Calculated properties

| Compound | Symmetry | System | Theory | Remark | Result |
|---|---|---|---|---|---|
| Cu3Nb2N3S | P1 | no spin | r2SCAN+rVV10 | - | D_calc 6.94 g cm⁻³; atomization energy per atom 5.44 eV atom⁻¹; total DOS at the Fermi energy 0.266 per eV per atom |
| Cu4MnFeO6 | Cm | - | r2SCAN+U | - | formation energy -1.18 eV atom⁻¹ |
| Zr3TaRu4B8 | Pm | - | DFT (r2SCAN) | - | D_calc 8.72 g cm⁻³; formation energy with respect to competing phases 68 meV/atom; atomization energy per atom 6.95 eV atom⁻¹; total DOS at the Fermi energy 0.25 per eV per atom |
| Ba3WInP4 | C2/c | - | DFT (r2SCAN) | - | mean atomic volume 29.6 Å³ per atom |
| Nb2CoB2 | P4/mbm | - | DFT (r2SCAN) | - | bulk elastic modulus 255 GPa |
| W3SiN5 | P321 | - | DFT (r2SCAN) | - | mean atomic volume 10.8 Å³ per atom |
| BeGeW2Te6 | Cm | - | r2SCAN+rVV10 | - | mean atomic volume 25.8 Å³ per atom |
| CsFePO5 | P-1 | - | r2SCAN+U | - | D_calc 3.72 g cm⁻³; formation energy with respect to competing phases 62 meV/atom |
| LiCdBi | Pnma | - | r2SCAN+rVV10 | - | magnetic moment 0.00 μB/atom |
| Cd6BeNiCr16S32 | Cm | (010) face | DFT (r2SCAN) | may be polar | γ_surf 0.94 J/m^2 |
| NiFeHTeO6 | P21 | - | r2SCAN+U | - | bulk elastic modulus 152 GPa |
| NbAsO3 | C2/c | - | r2SCAN+rVV10 | - | mean atomic volume 13.6 Å³ per atom |
| MoMn3As3 | Cm | - | r2SCAN+rVV10 | - | mean atomic volume 16.6 Å³ per atom |
| NbFe2Rh3 | C2/m | - | DFT (r2SCAN) | the magnetic order is undecided | max. atomic moment 3.17 μB; saturation magnetization 0.91 T; abs(P(EF)) 44 % |
| SnSi5 | P2/m | - | DFT (r2SCAN) | - | formation energy 0.05 eV atom⁻¹ |
| CuSnOF7 | P1 | - | r2SCAN+rVV10 | - | formation energy -2.00 eV atom⁻¹ |
| Cu9Ge | P1 | - | DFT (r2SCAN) | - | D_calc 9.08 g cm⁻³; formation energy with respect to competing phases 9 meV/atom; atomization energy per atom 3.88 eV atom⁻¹; total DOS at the Fermi energy 0.29 per eV per atom |
| V3Rh2 | I4/mmm | - | DFT (r2SCAN) | - | D_calc 8.70 g cm⁻³; formation energy with respect to competing phases 87 meV/atom; atomization energy per atom 5.30 eV atom⁻¹; total DOS at the Fermi energy 0.80 per eV per atom |
| Ru2P2S | P-3m1 | - | r2SCAN+rVV10 | - | D_calc 6.53 g cm⁻³; formation energy with respect to competing phases 360 meV/atom; atomization energy per atom 5.08 eV atom⁻¹; total DOS at the Fermi energy 0.06 per eV per atom |
| Ni2SeS | P-4 | - | r2SCAN+rVV10 | - | D_calc 6.12 g cm⁻³; formation energy with respect to competing phases 107 meV/atom; atomization energy per atom 4.23 eV atom⁻¹; total DOS at the Fermi energy 0.08 per eV per atom |
| TlIn3S5 | C2/m | reaction: uptake_O2 | RPA, on the same equation | with the correction of another form of a product | exothermicity of O2 uptake (RPA) 3.91 eV per molecule |
| PtCu2P2 | Pc | - | r2SCAN+rVV10 | - | formation energy -0.40 eV atom⁻¹ |
| Ba2SnO3 | P21/c | - | DFT (r2SCAN) | - | mean atomic volume 21.1 Å³ per atom |
| Fe3Zn3As4 | Cm | - | r2SCAN+rVV10 | - | D_calc 5.96 g cm⁻³; formation energy with respect to competing phases 129 meV/atom; atomization energy per atom 3.23 eV atom⁻¹; total DOS at the Fermi energy 0.11 per eV per atom |